Simulation summary

A Si dangling bond (backed by three Si, a centre of the Pb family) with N in place of the Si near the interface of SiO2 on (001) silicon (model 3) (0.9 Å into the Si from interface 1) was studied in HISS (remark: one site in one model; not checked against measurements), where its passivation reaction energy (negative if exothermic) exchanging atoms with N2 molecules and Si (Fermi level at mid-gap of Si) equals -1.85 eV.